Calculated properties

| Compound | Space group | System | Functional | Remark | Result |
|---|---|---|---|---|---|
| H2O_ads + O_ads → 2 OH_ads over Ni2Al3(10-11) with Al termination | - | - | rev-vdW-DF2 | not checked against measurements | ΔE of reaction with adsorbates at infinite separation -0.76 eV |
| clean h-La2O3(0001) surface | - | band of the rock of CH3 bonded to N (mixed with the N-C stretch of CH3 bonded to N; the highest in wavenumber of 4 such; one mode per cell) at the reacting site after the step SiMe3(NMe2) → SiMe3* + NMe2*, 1.2 nm² supercell | rev-vdW-DF2 | not checked against measurements; the product may have lower forms | infrared band strength per cell for out-of-plane polarisation 7.7 km/mol |
| pristine amorphous Al2O3 surface | - | ligand transfer O* + NbCl5 → O-NbCl4* + Cl*, which hands Cl to a top Al atom (originally bonded to 3 O), surface unit cell of 1.11 nm² | HSE06-D3(BJ)//r2SCAN+rVV10 | not checked against measurements; a higher saddle may lie on the way; a ligand has nearly transferred in the adsorbed state; one patch of a glass that a learned potential made | energy barrier from the adsorbed state 0.81 eV |
| cubic Al2Au | Fm-3m | Li diffusion via vacancies, substituting for Al, as a complex with a vacant Al site | optB86b-vdW on r2SCAN geometries | not checked against measurements; activation energies built on it missed their lab check | barrier to long-range 3D migration 1.03 eV; highest saddle-point energy for solute jumps, relative to the most stable solute–vacancy pair 0.57 eV |
| GaN | - | P_N-Mn_Ga pair, charge +2, spin 1, about C3v symmetry, nucleus: Ga with 4 N at 1.92 to 2.04 Å, 3.25 Å from the atom with the most spin, mean of 6 alike | DD-PBE0 on HSE06 geometries | the isotropic part lacks core polarization | isotropic hyperfine parameter a(⁶⁹Ga) 24.0 MHz; Ga-69 dipolar hyperfine constant A_dip (A∥ = A_iso + 2A_dip) 1.14 MHz |
| thermal ALD of Mo5Si3 on Mo5Si3(110) with Si termination, Mo((CH3)3CN)2(N(CH3)2)2 then Si2H6 | - | doses: 10 Pa for 2 s then 100 Pa for 10 s, with 5 s purges | a mean-field microkinetic model on optB88-vdW//rev-vdW-DF2 (worse than guessing on published processes) | this model missed its lab check; growth from the precursor alone may be false; the model has no sink for the precursor's carbon, so any that stays limits growth; saturation is unsure, as dense layers rebuild the surface; no growth of Mo5Si3, with solid C favoured; that may be false, as this functional puts deposition too far uphill | net Mo deposition per ALD cycle at 100 °C 0.00 atoms/nm²; net Si deposition per ALD cycle at 100 °C 0.00 atoms/nm²; net Mo deposition per ALD cycle at 200 °C 0.013 atoms/nm²; net Si deposition per ALD cycle at 200 °C 0.026 atoms/nm² |
| bare Mo(110) | - | band of the umbrella of CH3 bonded to N (mixed with the antisymmetric deformation of CH3 bonded to Mo and Si; 2 modes per cell) at the reacting site after the step SiMe3(NMe2) → SiMe3* + NMe2*, 1.1 nm² cell | rev-vdW-DF2 | not checked against measurements; the product may have lower forms | infrared band strength per cell for out-of-plane polarisation 0.4 km/mol |
| a-In–Ga–Zn–O with cation ratio In:Ga:Zn = 2:3:1 | - | Ga atom (bonded to 4 O at 1.83 to 1.89 Å) (the higher in coupling of 2 such), non-defective cell, melt-quench realization 7 | LAK on r2SCAN geometries | such values missed their lab check; a learned potential made the glass | C_Q (e²qQ/h) of ⁷¹Ga 20.7 MHz |
| InP | - | interstitial Ta (Ta_i) diffusion, path: the lowest for long-range travel, charge +4 | hybrid DFT (HSE06) | the same calculation in r2SCAN missed its lab check | volume of migration, defined as +∂E_m/∂p 4.7 Å3; ∂E_m/∂ε_biax in the (001) plane, tensile strain positive -19 meV/%; lower limit over orientations of the slope of hopping barrier versus tensile strain, uniaxial loading along [110] -18 meV/%; maximum strain derivative of the migration barrier over orientations, uniaxial stress along [110] (tensile strain positive) -1 meV/% |
| the reaction Ta((CH3)3CN)(N(CH3)2)2* → Ta((CH3)3CN)(N(CH3)2)* + N(CH3)2* on N-terminated ε-TaN(10-11) | - | - | rev-vdW-DF2 | - | Ta-N separation at the saddle point for the dissociating bond 3.23 Å; magnitude of the imaginary vibrational wavenumber at the saddle point, slab kept rigid 79 cm^-1; net atomic Bader charges summed over the adsorbate in the transition state -0.52 e; ΔZPE‡ (forward) -0.02 eV |
| amorphous In-Ga-Zn oxide (In:Ga:Zn = 1:2:1) | - | O atom (neighbours Ga at 1.95 Å (which has 4 O), Zn at 2.07 Å (3 O), Zn at 2.09 Å (5 O), In at 2.11 Å (4 O); 2.42 Å from the defect) at an O vacancy (charge 0; the missing O was bonded to 1 In, 1 Ga and 1 Zn; nearest metals Ga at 1.6 Å, Zn at 1.8 Å, In at 2.5 Å, Zn at 3.2 Å and Ga at 3.3 Å), 1 eV broadening, energy scale calibrated to ZnO's measured peak | r2SCAN with half a core hole | such values missed their lab check; a learned potential made the glass | rising-edge energy at 0.25 Mb in the O K-edge absorption spectrum 530.96 eV; centre of gravity of the oxygen K-edge X-ray absorption spectrum over 528–548 eV 538.67 eV; 1st peak energy in O K-XANES (of 4 peaks) 531.6 eV; O K-edge NEXAFS peak energy (2nd peak out of 4) 535.0 eV; O K-edge absorption peak energy (3rd of 4 peaks) 540.8 eV; 4th peak energy in O K-XANES (of 4 peaks) 546.8 eV |
| reaction Ir(MeCp)(chd)* → Ir(MeCp)* + chd* on Ir(211) precovered with 1.6 (MeCp) per nm² | - | 1.82 nm² cell, chd: 1,3-cyclohexadiene | harmonic transition-state theory on RPBE//rev-vdW-DF2 | an adsorbate's ring lies on the surface, and has nearly left its metal; may be too fast, as any rise to the separated fragments isn't counted; the reactant is unbound in this method, so this means little | log10(k_1/s⁻¹), forward step, T = 200 °C 3.3; log10(k_1/s⁻¹), forward step, T = 300 °C 5.1; log10(k_1/s⁻¹), forward step, T = 400 °C 6.4 |